First-principles data

Calculations on an O atom (bonded to 3 Ga; 3.92 Å from the defect) at interstitial H (charge -1; as a hydroxyl; nearest metals Ga at 2.4 Å, Ga at 2.6 Å, Zn at 2.6 Å, Ga at 2.7 Å and Zn at 2.9 Å) in amorphous oxide of Ga and Zn in the atomic ratio 5:1 with HSE06 on r²SCAN geometries (remark: such values missed their lab check; a learned potential made the glass; metals trap two of the electrons; includes a lasting rearrangement of the glass; the sign means little, as η is near 1) yield a C_Q(¹⁷O) of 5.51 MHz. Calculations on an O atom (bonded to 1 In, 1 Ga and 2 Zn; 2.73 Å from the defect) at an O vacancy (charge 0; the missing O was bonded to 2 In and 1 Zn; nearest metals In at 2.0 Å, Zn at 2.3 Å, In at 2.6 Å, Zn at 2.6 Å and In at 3.0 Å) in amorphous oxide with a metal composition of In:Ga:Zn = 2:1:3 with LAK on r²SCAN geometries (remark: such values missed their lab check; a learned potential made the glass; it may ionize in a larger cell) yield a C_Q(¹⁷O) of -2.15 MHz. With HSE06 on r²SCAN geometries, we obtain for an O atom (bonded to 3 In and 1 Zn; 1.92 Å from the defect) at an O vacancy (charge +2; the missing O was bonded to 4 In; nearest metals In at 1.8 Å, In at 2.4 Å, In at 2.9 Å, In at 3.0 Å and Zn at 3.2 Å) in amorphous oxide of In and Zn in the atomic ratio 5:1 (remark: such values missed their lab check; a learned potential made the glass) a C_Q(¹⁷O) of 3.29 MHz. Calculations on an O atom (bonded to 1 In and 2 Ga; 3.52 Å from the defect) at interstitial H (charge +1; as a hydroxyl; nearest metals Ga at 2.3 Å, Ga at 2.5 Å, In at 2.5 Å, Ga at 2.6 Å and Ga at 3.0 Å) in amorphous oxide of In and Ga in the atomic ratio 1:5 with r2SCAN (remark: such values missed their lab check; a learned potential made the glass) yield a C_Q(¹⁷O) of 6.23 MHz and an electric field gradient asymmetry parameter of 0.16. Calculations on an O atom (neighbours Ga at 1.86 Å (which has 4 O), Zn at 2.02 Å (4 O), In at 2.24 Å (5 O), In at 2.43 Å (6 O); 2.14 Å from the defect) at an O vacancy (charge +2; the missing O was bonded to 2 In and 1 Ga; nearest metals In at 2.0 Å, Ga at 2.1 Å, In at 2.7 Å, Zn at 3.1 Å and Ga at 3.1 Å) in amorphous oxide with a metal composition of In:Ga:Zn = 4:1:1 with LAK on r²SCAN geometries (remark: such values missed their lab check; a learned potential made the glass) yield a C_Q(¹⁷O) of -2.09 MHz and an electric field gradient asymmetry parameter of 0.86. With r2SCAN, we obtain for an O atom (bonded to 4 In; 3.86 Å from the defect) at interstitial H (charge -1; as a hydroxyl; nearest metals In at 2.5 Å, In at 2.5 Å, In at 2.6 Å, In at 2.8 Å and In at 3.2 Å) in amorphous oxide of In and Ga in the atomic ratio 3:1 (remark: such values missed their lab check; a learned potential made the glass; metals trap two of the electrons, and in HSE06 such forms are almost never as stable as charge +1; includes a lasting rearrangement of the glass) a C_Q(¹⁷O) of 1.40 MHz and an electric field gradient asymmetry parameter of 0.68. Calculations on an O atom (bonded to 2 Ga and 1 Zn at 1.80 to 2.10 Å) (the lower in coupling of 2 such) in amorphous oxide of Ga and Zn in the atomic ratio 2:1 (quenched structure 7, no defects) with r2SCAN (remark: such values missed their lab check; a learned potential made the glass; the sign means little, as η is near 1) yield a C_Q(¹⁷O) of -4.83 MHz and an electric field gradient asymmetry parameter of 0.94. With HSE06 on r²SCAN geometries, we obtain for an O atom (bonded to 4 Zn; 2.83 Å from the defect) at an O vacancy (charge +2; the missing O was bonded to 4 Zn; nearest metals Zn at 2.3 Å, Zn at 2.4 Å, Zn at 2.6 Å, Zn at 3.3 Å and Zn at 3.4 Å) in amorphous oxide of Ga and Zn in the atomic ratio 1:5 (remark: such values missed their lab check; a learned potential made the glass; the sign means little, as η is near 1) a C_Q(¹⁷O) of 2.33 MHz. With HSE06 on r²SCAN geometries, we obtain for an O atom (bonded to 1 Ga and 3 Zn at 1.86 to 2.09 Å) in amorphous Ga-Zn oxide (Ga:Zn = 1:2) (defect-free, quenched sample 4) (remark: such values missed their lab check; a learned potential made the glass) a C_Q(¹⁷O) of -2.89 MHz. Calculations on an O atom (neighbours In at 2.06 Å (which has 6 O), In at 2.08 Å (5 O), In at 2.14 Å (6 O); 3.62 Å from the defect) at an O vacancy (charge 0; the missing O was bonded to 4 Zn; nearest metals Zn at 1.5 Å, Zn at 1.6 Å, Zn at 1.7 Å, Zn at 2.9 Å and Zn at 3.2 Å) in amorphous oxide with a metal composition of In:Ga:Zn = 5:1:6 with HSE06 on r²SCAN geometries (remark: such values missed their lab check; a learned potential made the glass) yield a C_Q(¹⁷O) of 4.45 MHz and an electric field gradient asymmetry parameter of 0.45. Calculations on an O atom (bonded to 3 In and 1 Zn; 1.68 Å from the defect) at interstitial H (charge -1; as a hydroxyl; nearest metals In at 2.6 Å, Zn at 2.6 Å, Zn at 2.6 Å, In at 2.7 Å and In at 2.8 Å) in amorphous oxide with a metal composition of In:Ga:Zn = 2:1:2 with HSE06 on r²SCAN geometries (remark: such values missed their lab check; a learned potential made the glass; it may ionize in a larger cell; metals trap two of the electrons, and in HSE06 such forms are almost never as stable as charge +1; the sign means little, as η is near 1) yield a C_Q(¹⁷O) of -2.72 MHz. With r2SCAN, we obtain for an O atom (bonded to 3 In and 1 Ga; 2.64 Å from the defect) at interstitial H (charge +1; as a hydroxyl; nearest metals In at 2.3 Å, In at 2.6 Å, In at 2.7 Å, In at 2.9 Å and In at 3.3 Å) in amorphous oxide with a metal composition of In:Ga:Zn = 3:1:1 (remark: such values missed their lab check; a learned potential made the glass; includes a lasting rearrangement of the glass; the sign means little, as η is near 1) a C_Q(¹⁷O) of -1.96 MHz and an electric field gradient asymmetry parameter of 0.93. With r2SCAN, we obtain for an O atom (bonded to 3 Ga; 2.69 Å from the defect) at an O vacancy (charge +2; the missing O was bonded to 1 In, 1 Ga and 1 Zn; nearest metals Ga at 2.4 Å, Zn at 2.6 Å, In at 2.6 Å, Ga at 2.8 Å and Ga at 2.9 Å) in amorphous In-Ga-Zn oxide (In:Ga:Zn = 1:4:1) (remark: such values missed their lab check; a learned potential made the glass) a C_Q(¹⁷O) of 6.86 MHz and an electric field gradient asymmetry parameter of 0.46. With r2SCAN, we obtain for an O atom (bonded to 2 In and 1 Zn; 2.68 Å from the defect) at an O vacancy (charge 0; the missing O was bonded to 2 In and 1 Ga; nearest metals In at 1.5 Å, Ga at 1.7 Å, Zn at 2.5 Å, In at 2.7 Å and Ga at 3.0 Å) in amorphous InGaZnO4 of low density (4.75 g/cm³) (remark: such values missed their lab check; a learned potential made the glass; includes a lasting rearrangement of the glass) a C_Q(¹⁷O) of 4.67 MHz and an electric field gradient asymmetry parameter of 0.34. Calculations on an O atom (bonded to 2 In and 2 Ga; 3.02 Å from the defect) at an O vacancy holding one H (charge +1; as H on metal; the missing O was bonded to 1 In and 2 Ga; nearest metals Ga at 1.7 Å, In at 2.0 Å, Ga at 2.6 Å, Ga at 3.3 Å and In at 3.4 Å) in amorphous oxide of In and Ga in the atomic ratio 1:2 with HSE06 on r²SCAN geometries (remark: such values missed their lab check; a learned potential made the glass) yield a C_Q(¹⁷O) of 1.40 MHz. With HSE06 on r²SCAN geometries, we obtain for an O atom (bonded to 2 Ga and 1 Zn; 3.26 Å from the defect) at an O vacancy holding two H (charge +2; as one H on metal and a hydroxyl; the missing O was bonded to 2 Ga and 1 Zn; nearest metals Ga at 1.8 Å, Zn at 2.2 Å, Ga at 2.9 Å, Zn at 3.1 Å and Ga at 3.2 Å) in amorphous oxide of Ga and Zn in the atomic ratio 1:1 (remark: such values missed their lab check; a learned potential made the glass) a C_Q(¹⁷O) of 5.11 MHz. Calculations on an O atom (bonded to 4 In; 3.54 Å from the defect) at an O vacancy (charge 0; the missing O was bonded to 3 In; nearest metals In at 1.9 Å, In at 2.0 Å, In at 2.3 Å, In at 2.5 Å and In at 3.4 Å) in amorphous In2O3 with r2SCAN (remark: such values missed their lab check; a learned potential made the glass; it may ionize in a larger cell; includes a lasting rearrangement of the glass) yield a C_Q(¹⁷O) of 2.56 MHz and an electric field gradient asymmetry parameter of 0.28. With LAK on r²SCAN geometries, we obtain for an O atom (bonded to 1 In and 3 Zn; 2.69 Å from the defect) at an O vacancy holding one H (charge -1; as H on metal; the missing O was bonded to 2 In and 2 Zn; nearest metals Zn at 2.1 Å, In at 2.2 Å, In at 2.3 Å, Zn at 2.8 Å and Zn at 3.0 Å) in amorphous oxide of In and Zn in the atomic ratio 1:3 (remark: such values missed their lab check; a learned potential made the glass; it may ionize in a larger cell; metals trap two of the electrons, and in HSE06 such forms are almost never as stable as charge +1) a C_Q(¹⁷O) of -1.48 MHz. With r2SCAN, we obtain for an O atom (bonded to 1 In and 3 Ga at 1.89 to 2.21 Å) in amorphous oxide with a metal composition of In:Ga:Zn = 1:3:2 (quenched structure 6, no defects) (remark: such values missed their lab check; a learned potential made the glass; the sign means little, as η is near 1) a C_Q(¹⁷O) of 3.53 MHz and an electric field gradient asymmetry parameter of 0.93. With HSE06 on r²SCAN geometries, we obtain for an O atom (bonded to 3 Ga; 3.85 Å from the defect) at interstitial H (charge +1; as a hydroxyl; nearest metals Ga at 2.4 Å, Ga at 2.4 Å, Ga at 2.6 Å, Ga at 2.7 Å and Ga at 3.4 Å) in non-crystalline Ga2O3 (remark: such values missed their lab check; a learned potential made the glass) a C_Q(¹⁷O) of 5.57 MHz. Calculations on an O atom (bonded to 2 In and 1 Ga; to 3 In and 1 Ga without the defect; 3.93 Å from the defect) at an O vacancy holding one H (charge -1; as H on metal; the missing O was bonded to 2 In and 2 Ga; nearest metals In at 1.9 Å, Ga at 1.9 Å, Ga at 2.1 Å, In at 2.6 Å and Ga at 3.5 Å) in amorphous oxide of In and Ga in the atomic ratio 2:1 with LAK on r²SCAN geometries (remark: such values missed their lab check; a learned potential made the glass; metals trap two of the electrons, and in HSE06 such forms are almost never as stable as charge +1) yield a C_Q(¹⁷O) of 2.82 MHz. Calculations on an O atom (bonded to 2 In and 2 Zn; 2.23 Å from the defect) at an O vacancy (charge +2; the missing O was bonded to 5 Zn; nearest metals Zn at 2.0 Å, Zn at 2.1 Å, Zn at 2.1 Å, Zn at 2.5 Å and Zn at 2.5 Å) in amorphous oxide of In and Zn in the atomic ratio 1:2 with r2SCAN (remark: such values missed their lab check; a learned potential made the glass; includes a lasting rearrangement of the glass) yield a C_Q(¹⁷O) of 2.52 MHz and an electric field gradient asymmetry parameter of 0.44. Calculations on an O atom (bonded to 3 In and 1 Zn; 3.65 Å from the defect) (the lower in coupling of 2 such) at interstitial H (charge -1; as a hydroxyl; nearest metals Zn at 2.5 Å, In at 2.5 Å, Zn at 2.5 Å, In at 2.9 Å and Zn at 3.1 Å) in amorphous oxide of In and Zn in the atomic ratio 2:1 with r2SCAN (remark: such values missed their lab check; a learned potential made the glass; it may ionize in a larger cell; metals trap two of the electrons, and in HSE06 such forms are almost never as stable as charge +1) yield a C_Q(¹⁷O) of -2.52 MHz and an electric field gradient asymmetry parameter of 0.48. Calculations on an O atom (bonded to 1 In, 1 Ga and 1 Zn; 1.63 Å from the defect) at interstitial H (charge +1; as a hydroxyl; nearest metals Ga at 2.6 Å, Zn at 2.6 Å, In at 2.7 Å, In at 2.7 Å and In at 2.7 Å) in amorphous oxide with a metal composition of In:Ga:Zn = 2:3:1 with r2SCAN (remark: such values missed their lab check; a learned potential made the glass; the structure isn't a minimum in HSE06; includes a lasting rearrangement of the glass) yield a C_Q(¹⁷O) of -4.34 MHz and an electric field gradient asymmetry parameter of 0.61.